First-principles data

Formula, Space group, Theory, Result
CeCaO2Te, #107, r2SCAN meta-GGA, in-plane (ab) hole effective mass 0.49 m_0; hole effective mass along the c axis 4.8 m_0
SrSn2Se4, Cmcm, r²SCAN+rVV10, mean net atomic charge of Sr from Bader analysis 1.53 e; mean net atomic charge of Sn from Bader analysis 1.15 e; mean net atomic charge of Se from Bader analysis -0.96 e
(C3H6O)(Br2), #15, r²SCAN+rVV10, calculated minimum vertical gap between the valence and conduction bands 2.64 eV
FeNi3, C2/m, r2SCAN meta-GGA, electric field gradient V_zz at Fe -2.70 ×10²¹ V/m²; η of the EFG at Fe 0.46
ScHfTi2As2, I4mm, r2SCAN meta-GGA, bulk modulus B_0 131 GPa
AlMgSc6, #123, r2SCAN meta-GGA, electric field gradient V_zz at Mg -0.30 ×10²¹ V/m²; η of the EFG at Mg 0.00; unsigned quadrupole coupling constant (QCC) of Mg 1.43 MHz; frequency of the uppermost Mg NQR line 0.430 MHz; electric field gradient V_zz at Al 0.02 ×10²¹ V/m²
PtZnLa2O6, #12, HSE06 hybrid DFT, calculated bandgap 3.4 eV
CuMgBaAs2, #119, r2SCAN meta-GGA, unsigned quadrupole coupling constant (QCC) of Mg 1.73 MHz; frequency of the uppermost Mg NQR line 0.519 MHz; electric field gradient V_zz at Cu -0.29 ×10²¹ V/m²; η of the EFG at Cu 0.00; unsigned quadrupole coupling constant (QCC) of Cu 1.56 MHz; frequency of the uppermost Cu NQR line 0.780 MHz
Ir2LaGeP, #129, r2SCAN meta-GGA, formation enthalpy -1.0 eV/atom
InNb2Ta, #65, r2SCAN meta-GGA, avg. Bader vol. (Ta) 18.5 Å3; avg. Bader vol. (Nb) 18.0 Å3; avg. Bader vol. (In) 20.9 Å3
CeBa6O8, #225, r2SCAN meta-GGA, energy separation between the two highest valence bands 0.00 eV
In4Ag4Ca, #87, r2SCAN meta-GGA, 450 nm reflectance 76 %; 550 nm reflectance 76 %; 633 nm reflectance 72 %; 650 nm reflectance 72 %